Simulation summary

crystal; symmetry; functional; result
F3 Fe1 Ni1 O1; P4̄2₁m, no. 113; r2SCAN+U; formation energy from the elements -2.2 eV atom⁻¹
Ag3 K1 Te3; Fmmm, no. 69; r2SCAN+rVV10; calculated energy band gap 0.0 eV
Ac2O2Se; Amm2; GGA-PBE; V/N 25 Å^3/atom
jadeite (NaAlSi₂O₆); C2/c, no. 15; GGA-PBEsol; net magnetic moment μ 0.0 Bohr magnetons per atom
Ca3Al6(BO3)8; R3; r²SCAN; V/N 14 Å^3/atom
Cl1 Li4 N1; R3̄m, no. 166; r²SCAN; ε_elec from r2SCAN 3.68
Au4 Bi1 In1; F4̄3m, no. 216; r²SCAN; formation energy from the elements 0.0 eV atom⁻¹
Au1 Li1 P2 Sr2; P6̄m2, no. 187; HSE06 with spin-orbit coupling; calculated energy band gap 0.3 eV
Cs2 O4 Rb2 Ru1; C2/m, no. 12; r²SCAN; "highest magnetic moment on any atom 1.00 μ_B; volume magnetization μ_0M 0.11 T; energy by which FM order is favored over the best competing order 0.0 meV per magnetic atom"
Ni5 O8; C2/m, no. 12; r2SCAN+U; "ρ 5.69 g cm⁻³; energy relative to competing phases 84 meV/atom"
H1 O4 Sr3 V1; Pmmm, no. 47; r2SCANh; "highest magnetic moment on any atom 1.32 μ_B; volume magnetization μ_0M 0.00 T; energy by which FM order is favored over the best competing order -117 meV per magnetic atom"
Cl1 Cs2 Cu4 F11; P2/c, no. 13; r²SCAN; "highest magnetic moment on any atom 0.96 μ_B; volume magnetization μ_0M 0.00 T; energy by which FM order is favored over the best competing order -54 meV per magnetic atom"